Computed values

[rev-vdW-DF2] ordered SnMgSe0.5Te1.5 in P3m1, trigonal: cell volume per atom = 36.3 Å3/atom